Simulation summary

When a sheet of PdSnSe4 (space group P2/m) (2 layers) is calculated with r2SCAN+D3(BJ), the cleavage energy is 0.42 J/m².